First-principles data

formula	space group	case	functional	result	expt.
Au2HfCl4F2	#69	-	DFT-r2SCAN	net moment 0.00 μB/atom	-
Be(BF4)F	P63mc	-	DFT-r2SCAN	net moment 0.00 μB/atom	-
RbF·2H2O	#40	-	r2SCAN+rVV10	calculated least direct gap 6.38 eV	-
AlVO3	R-3	-	DFT-r2SCAN	density 4.53 g/cm³; energy above competing phases 29 meV/atom; cohesive energy 6.31 eV/atom	-
SmBi2O4Cl	P4/mmm	-	r2SCAN+rVV10	density 8.19 g/cm³; energy above competing phases -98 meV/atom	-
molybdenum pentoxide	#15	-	r2SCAN+U	energy of formation -1.91 eV/atom	-
CaCo2Os2B4	#81	-	DFT-PBE	net moment 0.00 μB/atom	-
Ni9O8(O2)	#164	-	r2SCAN+U	largest atomic moment 1.66 μB; magnetisation 0.00 T; lead of parallel spins over the best other order -98 meV per magnetic atom	-
Eu2Zn2Sb2O	P-4m2	-	DFT-PBE	volume 23.2 Å³/atom	-
CaNi4Mn3O12	#204	-	DFT-r2SCAN	density 5.61 g/cm³; energy above competing phases 144 meV/atom; cohesive energy 4.88 eV/atom; states at Fermi level 0.14 per eV per atom	-
karrooite (magnesium dititanate)	-	-	DFT-r2SCAN	density 3.66 g/cm³; energy above competing phases -2 meV/atom; cohesive energy 6.44 eV/atom	density = 3.66 g/cm³
K2PdC2	#164	-	DFT-r2SCAN	density 2.91 g/cm³; energy above competing phases -25 meV/atom; cohesive energy 4.27 eV/atom	-
Pt2SiS4	#129	-	DFT-HSE06	calculated band gap 2.21 eV	-
LuHfAs2	P-4m2	no spin	DFT-r2SCAN	shear modulus 12 GPa; Young's modulus 34 GPa	-
AgBi2AuSe4	C2/c	-	r2SCAN+rVV10	net moment 0.00 μB/atom	-
cobalt monogermanide	#62	-	DFT-r2SCAN	largest atomic moment 1.02 μB; magnetisation 0.00 T; lead of parallel spins over the best other order -55 meV per magnetic atom	-
RaBa2Sb2	#164	-	r2SCAN+rVV10	calculated band gap 0.45 eV	-
MnV2O7	#5	element: Mn	PBEsol+U+V	mean U by linear response 8.06 eV; mean V to the ligands by linear response 1.66 eV; d share of the valence-band top by PBEsol+U+V 3 %	-
α-sodium metavanadate	-	-	DFT-r2SCAN	shear modulus 20.7 GPa; Young's modulus 52 GPa	-
MgMn6Sn6	#191	-	DFT-r2SCAN	energy of formation -0.04 eV/atom	-
VOBr	R-3m	-	r2SCAN+rVV10	density 5.11 g/cm³; energy above competing phases 50 meV/atom	VOBr (Pmmn): density = 4.53 g/cm³ (X-ray density)
EuAcO2Se	#156	-	DFT-r2SCAN	largest atomic moment 6.10 μB; magnetisation 0.67 T; size of the spin polarisation at Fermi level 98 %; lead of parallel spins over the best other order 5 meV per magnetic atom	-
lithium iron arsenide	#129	-	DFT-PBE	largest atomic moment 1.54 μB; magnetisation 0.00 T; size of the spin polarisation at Fermi level 0.0 %; lead of parallel spins over the best other order -65 meV per magnetic atom	-
PtSeCl	#12	-	DFT-HSE06	calculated band gap 2.44 eV	-
post-perovskite Mn2O3	Cmcm	-	r2SCAN+rVV10	calculated least direct gap 0.12 eV	Mn2O3 (ζ, perovskite, P-1): band gap = 0.45 eV (direct)
Zr2FeNiSi2	#189	no spin	DFT-r2SCAN	density 6.61 g/cm³; cohesive energy 5.72 eV/atom; states at Fermi level 0.364 per eV per atom	-
KTlBr2	#123	-	DFT-r2SCAN	electronic permittivity by r2SCAN 3.53	-
CaNi2Ge	#194	-	DFT-r2SCAN	density 5.48 g/cm³; cohesive energy 4.27 eV/atom; states at Fermi level 0.55 per eV per atom	-
HgAs2O6	#162	-	r2SCAN+rVV10	density 7.25 g/cm³; energy above competing phases -71 meV/atom; cohesive energy 3.87 eV/atom	-
KSnAs	P63mc	-	r2SCAN+rVV10	energy given off on taking up O2 5.90 eV per molecule; mass that the first step takes up as O2 8.7 %	-
MnVS2	R3m	-	r2SCAN+rVV10	largest atomic moment 3.91 μB; magnetisation 0.00 T; lead of parallel spins over the best other order -259 meV per magnetic atom	-
CsU2Te6	#71	-	DFT-PBE	volume 37.1 Å³/atom	-